According to r2SCAN with HSE06 band edges, a Mg-site vacancy (VMg) in MgO6Pt3 (No. 65) (chemical potentials set by the host's decomposition products) (remark: further charges may be stable) has a formation energy with Fermi level at valence band top (charge 0) of 2.50 eV, a formation energy with Fermi level at valence band top (charge -1) of 2.56 eV and a formation energy with Fermi level at valence band top (charge -2) of 2.79 eV.
According to DFT (r2SCAN), Nb on W's site next to P on Se's site in 2H-WSe2 (P63/mmc) has a lowest energy found relative to the nearest pair (charge -2, 4.14 Å apart) of -0.30 eV, a lowest energy found relative to the nearest pair (charge -2, 4.81 Å apart) of -0.54 eV and a lowest energy found relative to the nearest pair (charge -2, 5.28 Å apart) of -0.33 eV.
According to DFT (r2SCAN), the (001) AuEuIn4 surface (No. 63) (In termination above In and EuAuIn and, on the other side, In termination above EuAuIn) has a mean surface energy of 0.77 J/m² and a mean tensile surface stress averaged over directions of 0.8 N/m.
According to hybrid DFT (HSE06), interstitial Li (Li_{i}) in rock salt CaS has a transition level above valence band (+1/0) of 3.37 eV and a transition level below conduction band (+1/0) of 0.05 eV.
At the DFT (r2SCAN) level, S in dilute solid solution in β-NV2 (No. 162) (remark: it replaces N) shows a heat of solution at saturation of 2.60 eV and a change of volume of 10.7 Å³ per solute atom.
At the DFT (r2SCAN) level, the (001) Bi4O11Ru2 surface (No. 2) (a half layer of O termination above O) shows a tensile surface stress averaged over directions of -0.3 N/m.
At the DFT (r2SCAN) level, CuF5Ni (No. 2) shows a magnetic moment of 0.29 μB per atom.
According to r2SCAN+rVV10 with HSE06 band edges, a Cs-site vacancy (VCs) in anti-CdCl2-type Cs2O has a unpaired electrons (charge +1) of 0.00, a unpaired electrons (charge 0) of 1 and a unpaired electrons (charge -1) of 0.00.
At the r2SCAN with HSE06 band edges level, a Ge interstitial (Ge_{i}) in olivine-type GeMg2S4 (remark: further charges may be stable) shows a zero phonon line (hole capture at charge 0) of 2.12 eV, a relaxation energy (hole capture at charge 0) of 1.02 eV, an emission peak if radiative (hole capture at charge 0) of 1.10 eV and an emission width at 300 K (hole capture at charge 0) of 0.55 eV.
At the r2SCAN with HSE06 band edges level, a substitutional Sb impurity at the Ge site (SbGe) in ordered Ge0.5Si0.5S2 (No. 82) shows a transition level above valence band (+1/0) of 1.82 eV, a transition level below conduction band (+1/0) of 1.76 eV, a transition level above valence band (0/-1) of 2.15 eV and a transition level below conduction band (0/-1) of 1.43 eV.
At the hybrid DFT (HSE06) level, the (0001) surface of hexagonal Li2O2 (P63/mmc) (ending in half a plane of Li over O, from the bulk band edges) shows an electron affinity of -0.37 eV.
According to DFT (r2SCAN), the (010) surface of Y3Si2O8Cl (Pnma) (ending in half a plane of YCl over O) has a surface energy of 1.08 J/m².
At the DFT (r2SCAN) level, the (201) C4TaTi3 surface (No. 65) (C4TaTi3 termination above C4TaTi3) shows an outer atoms move out from slab middle (C) of 0.02 Å, an outer atoms move out from slab middle (Ti) of -0.11 Å and an outer atoms move out from slab middle (Ta) of -0.11 Å.
At the DFT (r2SCAN) level, the (101) Ca2CdPt2 surface (No. 71) (Cd termination above Ca and, on the other side, Ca termination above 2 Pt) shows a mean surface energy of 1.00 J/m² and a mean tensile surface stress averaged over directions of 1.4 N/m.
At the hybrid DFT (HSE06) level, Nb on Si's site in ZnSiAsP (I212121) shows a transition level above valence band (+1/0) of 0.50 eV, a transition level below conduction band (+1/0) of 1.32 eV, a transition level above valence band (0/-1) of 1.35 eV and a transition level below conduction band (0/-1) of 0.46 eV.
At the DFT (r2SCAN) level, a neutral La-site vacancy (VLa) in BiLa3O6 (No. 148) (in the lanthanum-rich limit) shows a formation energy of 8.98 eV.